DFT results

compound	symmetry	functional	lattice thermal conductivity at 300 K from the Slack model [W/(m K)]
Sc3AlO6	R-3	Slack's formula on r²SCAN's elastic constants	11.0
AgAsO4Sr	Cmcm	Slack's formula on r²SCAN's elastic constants	1.0